Computed values

Formula & Space group & System & Theory & Remark & Result \\
\hline
(110) CsO surface & Cmce & thickness t = 10.6 Å & HSE06 & - & surface formation energy 0.2 J m⁻² \\
(100) Ti2Co2Al surface & P4/mbm & thickness t = 6.8 Å & LDA & doubtful: it includes the strain energy of another functional's geometry & surface formation energy 2.6 J m⁻² \\
(010) YNiAl3 surface & Pnma & thickness t = 4.0 Å & MACE-MPA-0 (machine-learned potential) & - & surface formation energy 1.3 J m⁻² \\
(110) IrNiO4 surface & I41md & thickness t = 4.4 Å & r2SCAN & doubtful: the cell isn't fully relaxed & surface formation energy 1.7 J m⁻² \\
PdAgO2 & P2/m & - & B3LYP & - & theoretical bandgap 1.6 eV \\
CsK3Li2Sb2 & Pm & - & HSE06 & - & calculated density 2.786 g cm⁻³; average nearest-neighbor distance ⟨d_NN⟩ 3.163 angstrom; lattice constant a 6.681 angstrom; b lattice parameter 6.350 angstrom; c 7.315 angstrom; interaxial angle β in the conventional cell 102.8 degrees \\
CaCuTeF & P4/nmm & - & SOGGA11-X & - & theoretical bandgap 4.4 eV \\
InGa3P3As & Amm2 & B substituting for Ga (next to 1 As and 3 P), 1 in 12 & r2SCAN & - & lattice constant a 3.919 angstrom; b lattice parameter 7.876 angstrom; c 11.17 angstrom; ⟨d_NN⟩ (dopant site, 4-fold coordination) 2.104 angstrom; change in average atomic volume -2.950 % \\
(110) Bi2Si2O7 surface & C2/m & thickness t = 16.7 Å & HSE06 & - & theoretical direct band gap 3.616 eV \\
Mg2Sc3Pd4 & P-3m1 & (10-10) surface, 7.9 Å film & rev-vdW-DF2 & doubtful: it includes the strain energy of another functional's geometry & surface formation energy 1.4 J m⁻² \\
Ti3TaWC5 & R3m & neutral Vac_{Ti} (site 2 of 3), 40-atom supercell, elemental reference states & PET-OMat-S (machine-learned potential) & doubtful: the cell's symmetry or starting geometry may have kept it from a lower structure & formation energy E_f 6.8 eV \\
Ta4FeP & P4/mcc & neutral P_{Fe}, supercell of 24 atoms & HSE06 & - & near-Fermi-level density of states (DOS, window half-width ≈ 0.4 eV) 0.453 states/eV per atom \\
(101) ScZr4Cu surface & P4/mmm & thickness t = 12.3 Å & LDA & - & work function Φ 3.6 eV \\
Sc5SiSeS4 & C2/m & - & MACE-MPA-0 (machine-learned potential) & - & mean atomic volume 20 Å³/atom \\
CaPdNiP2 & I-4m2 & - & MS-B86bl & - & near-Fermi-level density of states (DOS, window half-width ≈ 0.2 eV) 0.421 states/eV per atom \\
Hf2CSb & R-3m & (11-20) surface, 8.5 Å film & r2SCAN & - & theoretical bandgap 0.0 eV \\
orthorhombic LaTiO3 & Pnma & F substituting for O (5-fold site), 4.17% F & SG4 & - & near-Fermi-level density of states (DOS, window half-width ≈ 0.4 eV) 0.503 states/eV per atom \\
AlNbO4 & P2/c & neutral Vac_{O} (next to 2 Al and 1 Nb), supercell of 48 atoms & r2SCAN & - & mean outward relaxation of the nearest neighbours around the defect 0.307 angstrom; max. displacement of host atoms 0.505 angstrom \\
Ni4AuAl3 & P4/mmm & neutral Ni_{Al} (site 3 of 3), 32-atom supercell, elemental reference states & r2SCAN & - & formation energy E_f 1.4 eV \\
CaNbPd6 & P4/mmm & neutral Vac_{Pd} (next to 4 Nb and 8 Pd), 32-atom supercell, elemental reference states & optB88-vdW & doubtful: it includes the strain energy of another functional's geometry & formation energy E_f 1.7 eV \\
Hf5In2 & P-1 & - & PBEsol & - & lattice constant a 3.104 angstrom; b lattice parameter 6.996 angstrom; c 7.641 angstrom \\
(110) In2PSb surface & I-42d & thickness t = 4.4 Å & HSE06 & - & theoretical bandgap 2.1 eV \\
Ti5NbCo4 & P4/mmm & - & PET-OMat-S (machine-learned potential) & - & enthalpy of formation -0.3 eV per atom \\
Al2Co2Ni2CuAg & Cmmm & - & r2SCAN & doubtful: it includes the strain energy of another functional's geometry & mixing energy relative to AlCoNiCu and AlCoNiAg in the Pmmm structure 9.647 meV atom⁻¹ \\
Mg2Au4AgAl & R-3m & - & SG4 & - & near-Fermi-level density of states (DOS, window half-width ≈ 0.2 eV) 0.261 states/eV per atom \\
PtNiGe2 & P21/m & - & r2SCAN & - & enthalpy of formation -0.4 eV per atom \\
tetragonal BiOBr & - & 2D form, 2-layer & LDA & - & E_vac − E_CBM 5.1 eV \\
Cd3ZnO4 & Cmmm & - & PBEsol & - & K_0 136 GPa \\
Hf2SnSe6 & C2/m & sheet, 1 layer & r2SCAN & - & ionisation energy 6.1 eV \\
IrRu4Ni3 & P2/m & - & HSE12 & - & mean atomic volume 12 Å³/atom \\
Y2Ni2Sn & Immm & - & HSE12 & - & theoretical bandgap 0.0 eV \\
(110) Hf2Pt2InSb surface & I-42d & thickness t = 4.5 Å & r2SCAN & - & surface formation energy 1.7 J m⁻² \\